1. third transition state in the aqueous oxidation of the Si-Si bond of SiH2(OH)-Si(SiH3)3 (a cluster model of silicon) by H2O2, 3 further explicit waters, etchant at 1 mol/L, multistep oxidation; at this point: Si-O forms, Si-Si breaks, O-O breaks and H transfer: ωB97M-V/SMD//B3LYP-D4 Wiberg bond order between the central Si and the leaving Si 0.65, intrinsic atomic orbital partial charge on the central silicon atom 1.04 e, intrinsic atomic orbital (IAO) charge of the departing silicon -0.19 e
2. 4H-silicon carbide, Li atom occupying a Si lattice site, substitutional site 2a, coordination number 4 with C ligands, mean bond length at the site 1.88 Å: G0W0@r²SCAN + r²SCAN relaxation energies (remark: an unsure finite-size correction; the host's gap may be too narrow; not converged with the cell's size; not checked against measurements) (-3/-2) thermodynamic transition level above the valence band edge 2.22 eV
3. a-InGaZnO (In:Ga:Zn = 2:1:1), In atom (bonded to 6 O at 2.08 to 2.41 Å), pristine structure from quench run 2: r2SCAN (remark: such values missed their lab check, which had only other elements; a learned potential made the glass) C_Q(¹¹⁵In) -246 MHz, asymmetry parameter η of the electric field gradient tensor 0.74
4. otherwise H-covered Si(001)-2×1, with one P atom just under the site, reaction SiH2Cl2(g) → SiH2Cl* + Cl* (dissociative adsorption) at the two atoms of one dimer (bare Si and bare Si), 2.36 nm² cell: r²SCAN+rVV10 (remark: this method missed its lab check on barriers; a lower path may exist) activation energy with respect to the adsorbed reactant 0.21 eV, relative energy of the transition state (zero = separated reactants) -0.11 eV, E_a,rev (from an intermediate) 1.38 eV, ΔE‡_overall, largest rise from any state to a subsequent one 0.21 eV
5. isolated neutral Kr–Zr atom pair, ΔE = E_pair − ΣE_atom, lowest electronic state identified: scalar-relativistic r²SCAN (remark: not checked against measurements; r2SCAN's free Zr atom has a configuration that isn't the lowest in CCSD(T)) energy relative to the separated atoms at R = 2.8 Å 0.106 eV, energy relative to the separated atoms at R = 3 Å 0.006 eV
6. gaseous Ta(NtBu)(NH2)2, name: diamido(tert-butylimido)tantalum: B2GP-PLYP-D3(BJ)//ωB97X-D3(BJ) (remark: not checked against measurements) VIE 6.69 eV, adiabatic ionization energy 6.14 eV, vertical electron affinity 0.52 eV, AEA 0.60 eV, vertical detachment energy of the anion 0.57 eV
7. CH₃Cl(ads) on NiSi(111) with Ni/Si termination: detailed balance with unit sticking on rev-vdW-DF2 (remark: this method missed its lab check on binding energies) log10 k_des(200 °C) in s⁻¹ 11.1, log10 k_des(300 °C) in s⁻¹ 11.6, log10 k_des(400 °C) in s⁻¹ 11.9
8. a-InGaZnO (In:Ga:Zn = 4:2:3), O atom (bonded to 3 In; 2.65 Å from the defect) at interstitial H (charge +1; as a hydroxyl; nearest metals In at 2.6 Å, In at 2.6 Å, In at 2.7 Å, Ga at 2.8 Å and In at 3.0 Å): HSE06 on r²SCAN geometries (remark: such values missed their lab check; a learned potential made the glass) ¹⁷O quadrupolar coupling constant C_Q 6.07 MHz
9. wurtzite AlN with Zn on 4.17% of the cation sites and Ta on 2.08% of the cation sites, stress-free, one quasi-random Al45Zn2TaN48 cell, lowest unconstrained path found for polarization reversal in 48 formula units: HSE06 on r²SCAN+rVV10 geometries theoretical bandgap energy (at the transition state) 3.94 eV
10. aluminum nitride (P6₃mc, #186), IDB* configuration of the (101̄0) inversion domain boundary, 3% tensile strain normal to the plane, including the work done against the constant normal stress, periodic repeat of 30 Å: TASK on r²SCAN geometries (remark: not checked against measurements) theoretical band-gap shrinkage 0.061 eV, VBM shift relative to the perfect crystal 0.051 eV, CBM shift relative to the perfect crystal -0.010 eV
11. reaction AlH(N(CH3)2)2* → AlH(N(CH3)2)* + N(CH3)2* on Al/Rh-terminated RhAl(110): optB88-vdW//rev-vdW-DF2 (remark: the same calculation in rev-vdW-DF2 missed its lab check) intrinsic activation energy of the surface step, from the adsorbed reactant 0.96 eV, transition-state energy referenced to the vapour-phase reactant -2.39 eV
12. amorphous In-Ga-O with In:Ga = 2:1, Ga atom (bonded to 4 O; 2.93 Å from the defect) at an O vacancy holding two H (charge +2; as one H on metal and a hydroxyl; the missing O was bonded to 3 In and 1 Ga; nearest metals In at 2.1 Å, Ga at 2.1 Å, In at 2.4 Å, In at 2.6 Å and In at 3.3 Å): r2SCAN (remark: such values missed their lab check; a learned potential made the glass) ⁷¹Ga C_Q 17.1 MHz, asymmetry parameter η of the electric field gradient tensor 0.63
13. HfO₂ + 3.12 at.% Mg (cation basis), orthorhombic Pbca, antipolar, with 1.56% of O sites empty to balance the dopant charge, Hf₃₁MgO₆₃ SQS supercell, one configuration, matched to the polar phase's (111) plane at -1% biaxial strain, own lowest-energy orientation: r²SCAN+rVV10 Bader charge of Mg (average) 1.77 e, Bader charge of Hf (average) 2.73 e, Bader charge of O (average) -1.37 e
14. near-interface O vacancy in Si₄O₅N₂/Si(001), 4.3 Å deep in the a-Si₄O₅N₂ layer measured from interface 1, bonded to 2 Si: HISS (remark: one site in one model; shallow levels aren't counted) stable charge state throughout the Si band gap 0.00 e
15. CH₄ adsorbed on silicon (100)-(2×1) with one NH₂ and one H on every dimer, the NH₂ groups lined up on the same side of the row, associative (non-dissociative) adsorption at 0.85 nm⁻²: rev-vdW-DF2//r²SCAN+rVV10 (remark: not checked against measurements) adsorbate binding energy E_b (more negative = stronger binding) -0.12 eV
16. decomposition of chemisorbed or physisorbed HCHO to surface-bound HCO and H on Al/Ni-terminated NiAl(110): RPBE//rev-vdW-DF2 intrinsic activation energy of the surface step, from the adsorbed reactant 0.71 eV, transition-state energy referenced to the vapour-phase reactant 0.28 eV
17. amorphous In-Ga-Zn oxide (In:Ga:Zn = 1:3:6), Zn atom (bonded to 5 O at 1.98 to 2.34 Å), defect-free, quenched sample 2: LAK on r²SCAN geometries (remark: such values missed their lab check; a learned potential made the glass) ⁶⁷Zn NMR quadrupolar coupling parameter C_Q -26.3 MHz
18. gaseous Mo(O)H2, name: dihydridooxomolybdenum: ωB97M-V without VV10//ωB97X-D3(BJ) (remark: not checked against measurements) mean static electronic polarizability volume α′ 7.28 Å^3
19. an O vacancy in amorphous Ga-Zn oxide (Ga:Zn = 5:1), mean over samples: HSE06 + transition-state theory with r²SCAN prefactors (remark: a learned potential made the glass; not checked against measurements) log₁₀(D / cm² s⁻¹) in charge state +2 at 100 °C -23.2, log₁₀(D / cm² s⁻¹) in charge state +2 at 200 °C -18.5, log₁₀(D / cm² s⁻¹) in charge state +2 at 300 °C -15.5, log₁₀(D / cm² s⁻¹) in charge state +2 at 400 °C -13.5
20. gas-phase dissociative ionization e⁻ + InBr3(py) → InBr3 + pyridine⁺ + 2 e⁻, py: pyridine: r²SCAN-D4//ωB97X-D3(BJ) (remark: not checked against measurements) 0 K thermochemical limit for the reaction 10.14 eV
21. a-InGaZnO (In:Ga:Zn = 5:1:3), O atom (bonded to 3 In at 2.06 to 2.13 Å), pristine structure from quench run 3: LAK on r²SCAN geometries (remark: such values missed their lab check; a learned potential made the glass) ¹⁷O quadrupolar coupling constant C_Q 4.50 MHz
22. one Br atom on free-standing graphene with a single C vacancy: r²SCAN+rVV10 (remark: the atom probably desorbs more easily than it passes) zero-point correction to the barrier to pass through the sheet from where it lands 0.02 eV
23. wurtzite GaN with 50% Sc on the cation sublattice, single-domain (0001) epitaxial film, +3% biaxial strain, alloy modeled by one Ga₂₄Sc₂₄N₄₈ SQS: LDA (remark: the same calculation in r2SCAN+rVV10 missed its lab check) substrate-clamped piezoelectric constant d33,f in the out-of-plane direction 36.82 pm/V
24. WSe₂/MoSe₂/WSe₂ trilayer with AbA BcB CbC stacking (bottom to top), stacking sequence read from the bottom up, capital letters denote anions, lattice-matched by strain: LDA (remark: not checked against measurements; the LDA lacks long-range dispersion) areal binding energy per interlayer interface 13.26 meV Å⁻²